4H-SiC, Mo_{C}, 4H polytype, hexagonal (h) C site, charge +2, Mo relaxed off the site, like an interstitial beside a vacancy, no free-carrier scattering, averaged over directions by HSE06 (partly with r2SCAN force constants) + T-matrix and Boltzmann transport (remark: the same calculation in r2SCAN missed its lab check on dopants that give free carriers; the defect's scattering is probably a little low; rough, as it's largely extrapolated to long waves; from a small supercell, whose images affect the defect strongly) → 300 K lattice thermal conductivity at a defect density of 1E21 cm-3 43.5 W/m-K
wurtzite AlN [P63mc], Y on Al's site, neutral, 1e20 defects/cm³, averaged over directions by HSE06 (partly with r2SCAN force constants) + T-matrix and Boltzmann transport (remark: the same calculation in r2SCAN missed its lab check) → κ_lat at room temperature with the defects modeled as pure mass disorder 164 W/m-K, κ_lat at room temperature with the defect modeled as a pure force-constant perturbation 179 W/m-K
beta-Ga2O3 [C2/m], Fe on Ga's site, octahedral Ga site, neutral, 5 unpaired electrons, 1e20 defects/cm³, axes b < c < a by PBEsol (partly with r2SCAN force constants) + T-matrix and Boltzmann transport (remark: the same calculation in r2SCAN missed its lab check; leaves out scattering by the defect's spin or reorientation; the change in the bonds probably reaches beyond the atoms calculated) → a-axis phonon thermal conductivity at room temperature 12.6 W/m-K, κL along b at room temperature 21.2 W/m-K, lattice thermal conductivity perpendicular to the ab plane at room temperature 16.6 W/m-K